Simulation summary

ordered Sn0.5Ge0.5O in P4/nmm, #129, neutral germanium-on-tin antisite defect, 32-atom cell, from the pure elements by rev-vdW-DF2 → formation energy E_f 0.4 eV
ordered Cd0.5Hg0.5Te in P1, #1, neutral mercury monovacancy (2-fold site), 24-atom cell, from the pure elements by GGA-PBE → formation energy E_f 0.8 eV
β-H2CdO2, neutral oxygen monovacancy, under -1.6% of biaxial strain in the (0001) plane (on the ordered crystal's own axes), 45-atom cell, from the pure elements by MACE-MPA-0+D3(BJ) (machine-learned potential) → formation energy E_f 3.8 eV
Al2GaInO6 in R3, #146, neutral indium monovacancy, 40-atom cell, from the pure elements by r²SCAN (remark: doubtful: it includes the strain energy of another functional's geometry) → formation energy E_f 8.6 eV